{"formula": "hexagonal CaMgTl", "sg": "P-62m", "xc": "r2SCAN meta-GGA", "maximum zone-center phonon frequency without the nonanalytic correction [1/cm]": 215}
{"formula": "tetragonal Cu2GaAlSe4", "sg": "I-4", "xc": "r2SCAN meta-GGA", "ρ_calc [g/cm^3]": 5.17, "ΔE vs. competing phases [meV/atom]": 1, "cohesive energy per atom [eV atom⁻¹]": 3.71}